According to r2SCAN+rVV10, SiHMe(OEt)2 adsorbed on α-cristobalite SiO2(101) with 4.9 single silanols per nm² (0.61 intact molecules per nm²) has a deformation energy of the substrate of 0.19 eV, an adsorbate distortion energy of 0.04 eV, an interaction energy of adsorbate and substrate frozen in their adsorbed geometries of -1.28 eV and a non-local van der Waals contribution to the adsorption energy of -0.38 eV.